First-principles data

* HfO4Zr (Pc), yttrium on the hafnium site adjacent to a hydrogen interstitial, polar orthorhombic phase, Hf and Zr in alternate (001) planes, charge -1, spin 1/2, about C1 symmetry, nucleus: H with 1 O at 1.02 Å, 1 Y at 2.41 Å, 1 Hf at 2.42 Å and 1 Zr at 2.57 Å, part of the defect, 2.57 Å from the atom with the most spin: hybrid DFT (HSE06) (remark: this charge is never the stable one) smallest-magnitude principal value of the ¹H hyperfine tensor 5.57 MHz, intermediate-magnitude principal value of the ¹H hyperfine tensor 8.22 MHz, strongest principal component of the ¹H hyperfine interaction 65.9 MHz